Computed values

[RPBE//rev-vdW-DF2] WH2(cyclo[CCHCHCHCH])Cp adsorbed on W(110) (remark: the same calculation in rev-vdW-DF2 missed its lab check): reaction energy of formation from solid tungsten, gaseous CH4 and gaseous H2 = 10.48 eV
[HISS] substitutional Si at the C site near the interface between SiO2 and the polar faces of 4H-SiC, 1.1 Å into the 4H-SiC from interface 1, the Si face, (0001), of 4H-SiC against SiO2, at a site bonded to 4 Si, Fermi level at the VBM of 4H-SiC, against Si and graphite (remark: one site in one model; not checked against measurements): formation energy of the +2 charge state = 2.76 eV, formation energy of the +1 charge state = 2.86 eV, formation energy of the 0 charge state = 3.17 eV
[DFT-r2SCAN] interstitial H near the HfO2/Si(001) interface, 0.9 Å into the Si from interface 1, the upper (001) face of Si against HfO2, bonded to 1 O at charge +1, bonded to 1 Si at charge -1, Fermi level at the VBM of Si, against H2 molecules (remark: one site in one model; its depth differs with its charge; not checked against measurements): formation energy of the +1 charge state = 0.22 eV
[DFT-HSE06] F_i in amorphous In2O3, fluoride site at q = -1, F–In bond lengths 2.13, 2.24 and 2.63 Å, EF at the CBM, referenced to ½F2 (remark: a learned potential made the glass; not checked against measurements; one site in one model): energy required to form the defect in charge state -1 = -3.22 eV
[DD-PBE0] N on O's site in amorphous In-Ga-Zn oxide (In:Ga:Zn = 3:1:1), at an O site originally bonded to In at 2.09 Å, In at 2.12 Å, In at 2.15 Å, Fermi level at the conduction band minimum, against ½N2 and ½O2 (remark: a learned potential made the glass; not checked against measurements, and a related check on crystals missed; a single hole may be bound too weakly; one site in one model): energy required to form the defect in charge state 0 = 4.57 eV
[rev-vdW-DF2] SiH3SiHSiH3 adsorbed on silicon-terminated CoSi2(111) after deposition of 16.1 at./nm² of silicon, periodic surface cell of 1.12 square nanometres (remark: this method missed its lab check on clean surfaces): E_f (vs. SiH4(g), H2(g)) = -0.92 eV
[optB88-vdW//rev-vdW-DF2] star-C4 adsorbed on Ir(211), star-C4: three bare carbon atoms around a fourth (remark: the same calculation in rev-vdW-DF2 missed its lab check; the surface itself rearranges): E_f (vs. CH4(g), H2(g)) = 6.70 eV
[r2SCAN+rVV10//rev-vdW-DF2] Al(CH3) adsorbed on Al/Ir-terminated IrAl(110) (remark: the same calculation in rev-vdW-DF2 missed its lab check): reaction energy of formation from solid aluminum, gaseous CH4 and gaseous H2 = -1.43 eV
[HISS] interstitial O in amorphous In-Ga-Zn oxide (In:Ga:Zn = 10:1:1), at a site where it rests at charge 0 as a peroxide ion, with O bonded to In at 2.13 Å, In at 2.20 Å, and O bonded to In at 2.14 Å, In at 2.29 Å, In at 2.47 Å, Fermi level at the conduction band minimum, against ½O2 (remark: a learned potential made the glass; not checked against measurements, and a related check on crystals missed; a single hole may be bound too weakly; one site in one model): energy required to form the defect in charge state -1 = 0.00 eV
[r2SCAN+rVV10//rev-vdW-DF2] cyclo-[C(C(C)(CH2))CH(O)CC(C)CHCH] on Ru(0001) (remark: the same calculation in rev-vdW-DF2 missed its lab check): formation energy E_f with respect to gaseous CH4, H2O and H2 = 12.44 eV
[RPBE//rev-vdW-DF2] SiHOCH(CH2N(CH3)2)(CH3) adsorbed on Ni/Si-terminated NiSi(010) (axes b < a < c) (remark: the same calculation in rev-vdW-DF2 missed its lab check): formation energy w.r.t. CH4(g), NH3(g), H2O(g), SiH4(g) and H2(g) = 4.92 eV
[DFT-r2SCAN] Si vacancy near the interface of HfO2/SiO2 on Si0.75Ge0.25(001) strained to Si, 1.7 Å into the Si0.75Ge0.25 from interface 1, the upper (001) face of Si0.75Ge0.25 against SiO2, at a site bonded to 1 Ge + 3 Si, Fermi level at the VBM of Si0.75Ge0.25, against Si (remark: one site in one model; a nearby site is lower; a lower state of another sort isn't counted; includes a wider rearrangement of the stack; not converged with the cell's size; not checked against measurements): formation energy of the -2 charge state = 3.96 eV
[optB88-vdW//rev-vdW-DF2] Al(C2H5)(dmap) adsorbed on Al-terminated θ-CuAl2(001), dmap: 1-dimethylamino-2-propoxide (remark: the same calculation in rev-vdW-DF2 missed its lab check): ΔEf (vs. Al(s), CH4(g), H2O(g), NH3(g), H2(g)) = 2.60 eV
[HISS] H_i point defect near the interface of a-ZrO2 on a-SiO2, 0.8 Å inside a-SiO2 from interface 1, coordinated by 1 O (q = +1) or 1 Zr (q = -1), EF = EV of a-ZrO2, H2 molecule reference (remark: one site in one model; the H stays a proton, with its electrons on the stack's own atoms; not converged with the cell's size; not checked against measurements): formation energy of the 0 charge state = 1.62 eV
[DD-PBE0] self-trapped holes (a peroxide at charge +2) in amorphous In-Ga oxide (In:Ga = 1:5), on atoms within a few Å of an O site at the top of the valence band, originally bonded to Ga at 1.77 Å, Ga at 1.81 Å, Fermi level at the conduction band minimum, against the perfect film (remark: a learned potential made the glass; not checked against measurements, and a related check on crystals missed; a single hole may be bound too weakly; one site in one model): energy required to form the defect in charge state +1 = 2.73 eV
[DFT-PBEsol] self-adsorbed Mo atom on the (111) plane of body-centred cubic Mo, bulk-terminated surface (remark: not checked against measurements; this ideal face wouldn't be stable in equilibrium): E^f with respect to bulk = 0.14 eV
[DFT-HSE06] molecular O2 at an interstitial site in a-In-Ga-O (In:Ga atomic ratio 2:1), at a site beside a void where it rests at charge 0 as a triplet O2 molecule, with O bonded to Ga at 2.33 Å, and O bonded to In at 2.41 Å, Fermi level at the conduction band minimum, against O2 gas (remark: a learned potential made the glass; not checked against measurements, and a related check on crystals missed; without dispersion; one site in one model): energy required to form the defect in charge state 0 = 2.05 eV, energy required to form the defect in charge state -1 = 0.80 eV
[RPBE//rev-vdW-DF2] CHC adsorbed on the N-precovered (13.8 nm⁻²), Al/Sc-terminated Al3Sc(111) surface, periodic surface cell of 1.16 square nanometres (remark: the same calculation in rev-vdW-DF2 missed its lab check on clean surfaces; the surface itself rearranges; the layer rearranges into a lower form than its reference; the layer is metastable): E_f (vs. CH4(g), H2(g)) = 3.73 eV, change in E_ads with respect to the pristine surface (positive = less strongly bound) = 0.02 eV
[RPBE//rev-vdW-DF2] surface-bound Ti(CH2) on (210)-oriented TiSi (silicon termination, axial lengths b < c < a) (remark: the same calculation in rev-vdW-DF2 missed its lab check): reaction energy of formation from solid titanium, gaseous CH4 and gaseous H2 = 1.91 eV
[DFT-r2SCAN] F_i in low-density a-InGaZnO4 (ρ = 5.53 g/cm³), site of a twofold-coordinated fluoride anion at charge -1, F–Ga and F–In distances of 2.00 and 2.20 Å respectively, Fermi energy at the conduction band edge, with respect to ½F2 (remark: a learned potential made the glass; not checked against measurements; one site in one model): energy required to form the defect in charge state -1 = -3.18 eV
[DFT-r2SCAN] O-vacancy defect in an a-In-Zn-O film composition of In:Zn = 1:5 (atomic), averaged over sites, Fermi level at EC, chemical potential from ½O2 (remark: a learned potential made the glass; not checked against measurements): energy required to form the defect in charge state +2 = 2.51 eV
[RPBE//rev-vdW-DF2] CH3O adsorbed on the (10-12) facet of NbSi2 with Si as the terminating layer (remark: the same calculation in rev-vdW-DF2 missed its lab check): formation energy E_f with respect to gaseous CH4, H2O and H2 = 0.45 eV
[rev-vdW-DF2] PF2 adsorbate on Rh(111) (remark: this method missed its lab check): formation energy E_f with respect to gaseous HF, PH3 and H2 = -2.91 eV
[RPBE//rev-vdW-DF2] OH adsorbate on Cu(111) (remark: the same calculation in rev-vdW-DF2 missed its lab check): E_f (vs. H2O(g), H2(g)) = 0.44 eV